hexagonal ZnO (zinc oxide) [P63mc], wurtzite phase, under uniaxial compressive stress in the [2-1-10] direction
functional: DFT (r2SCAN)
remark: past the first instability in r2SCAN
length of the most stretched Zn–O bond at 26% compressive strain: 1.959 angstrom
length of the most stretched Zn–O bond at 28% compressive strain: 1.958 angstrom
length of the most stretched Zn–O bond at 30% compressive strain: 1.962 angstrom